Simulation summary

tetragonal C₂HgN₂ (space group I-42d), at 1.5 GPa / r²SCAN+D3(BJ) / volumetric change: -9.270 %
orthorhombic Li₃PSe₄ (space group Pmn2₁), at 6 GPa / r2SCAN meta-GGA (remark: doubtful: two programs disagree under PBEsol) / volumetric change: -14.28 %
tetragonal Cs₂Li₄Br₅Cl (space group I-42m), at 1.5 GPa / HSE06 hybrid DFT / volumetric change: -6.830 %
beta-Si₃N₄ (space group P6₃/m), at 3 GPa / r2SCAN meta-GGA / volumetric change: -1.148 %
CoAuIn3 (space group P3m1), at 6 GPa / r2SCAN meta-GGA / volumetric change: -4.998 %
hexagonal ordered Mg₀.₇₅Zn₀.₂₅O (space group P-6m2), at 3 GPa / r2SCAN meta-GGA / volumetric change: -1.956 %
rhombohedral InAl₃P₂As₂ (space group R3m), at 6 GPa / r2SCAN meta-GGA / volumetric change: -6.527 %
tetragonal ordered Sn₀.₂₅Si₀.₇₅ (space group P-4m2), at 0.5 GPa / r2SCAN meta-GGA / volumetric change: -0.633 %
rhombohedral AlBN₂ (space group R3m), at 5 GPa / r2SCAN meta-GGA / volumetric change: -1.820 %
tetragonal Ba₂CoAgC (space group P4/mmm), at 3 GPa / r2SCAN meta-GGA / volumetric change: -5.092 %
trigonal Al₃P₂As (space group P3m1), at 2 GPa / r2SCAN meta-GGA / volumetric change: -2.198 %
chalcopyrite ZnSiAs2 (space group I-42d), at 3 GPa / DFT (PBEsol) / volumetric change: -3.594 %
tetragonal NiCuIn₄ (space group P4/mmm), at 1.5 GPa / r2SCAN meta-GGA / volumetric change: -1.722 %
delta-Pd₂Al₃, at 3 GPa / r2SCAN meta-GGA / volumetric change: -2.007 %
beta-Ge₃N₄ (space group P6₃/m), at 10 GPa / r2SCAN meta-GGA / volumetric change: -4.494 %
rhombohedral PdNi₂Sn₄ (space group R-3m), at 4 GPa / r2SCAN meta-GGA / volumetric change: -3.280 %
rhombohedral InGaZnO₄ (space group R3m), at 2.5 GPa / r2SCAN meta-GGA / volumetric change: -1.335 %
tetragonal CuPS₃ (space group P4₂/mnm), at 6 GPa / r2SCAN meta-GGA / volumetric change: -14.15 %
6H-ZnS, at 3 GPa / r2SCAN meta-GGA / volumetric change: -3.473 %
tetragonal AgInCl₄ (space group I-4), at 6 GPa / r2SCAN meta-GGA / volumetric change: -24.69 %
tetragonal ordered In₀.₅Al₀.₅N (space group P-4m2), at 1.5 GPa / DFT (PBEsol) / volumetric change: -0.877 %
CaAl2C2 (space group P-3m1), at 8 GPa / r2SCAN meta-GGA / volumetric change: -5.282 %
rhombohedral perovskite LaGaO₃, at 10 GPa / r2SCAN meta-GGA / volumetric change: -4.670 %
VSe2 (space group R3m), at 1 GPa / r²SCAN+D3(BJ) / volumetric change: -2.473 %
AsSeCl (space group P3m1), at 2 GPa / HSE06+D3 / volumetric change: -7.074 %
SnGe5Se5Te (space group P3m1), at 1.5 GPa / HSE06 hybrid DFT / volumetric change: -3.954 %
rhombohedral ordered Ga₀.₄Al₀.₆P (space group R3m), at 2 GPa / r2SCAN meta-GGA / volumetric change: -2.117 %
trigonal In₂AlNSb₂ (space group P3m1), at 6 GPa / r2SCAN meta-GGA / volumetric change: -8.462 %
rhombohedral ordered Mg₀.₇₅Zn₀.₂₅Se (space group R-3m), at 5 GPa / r2SCAN meta-GGA / volumetric change: -6.058 %
rhombohedral KRhF₆ (space group R-3), at 10 GPa / r2SCAN meta-GGA / volumetric change: -19.89 %
1T-HfS2 (space group P-3m1), at 1 GPa / r²SCAN+D3(BJ) / volumetric change: -2.784 %
rhombohedral SrB₂PtO₆ (space group R-3), at 2 GPa / r2SCAN meta-GGA / volumetric change: -1.570 %